* splitting of SiHOC(CH3)(CHC(CH3)(O))* on Rh(111) into co-product adsorbates acetylacetonate (acac*) and SiH*, acac: acetylacetonate: RPBE//rev-vdW-DF2 (remark: not checked against measurements) reaction energy (each species adsorbed separately) 0.29 eV
* gaseous Mo(allyl)2⁻, quartet, anion of: bis(allyl)molybdenum: ωB97X-D3(BJ) (remark: a ground state's spin is unsure) shortest Mo-C distance (center to ligand) 2.202 Å, longest Mo-C distance (center to ligand) 2.309 Å, allyl-Mo-allyl angle 180 degrees